GGA-PBEsol gives zinc-blende BeSe [F-43m] an average κL at 300 K of 108.5 W/mK and a lattice thermal conductivity (κxx + κyy + κzz)/3 at 300 K with one isotope per element of 263.9 W/mK.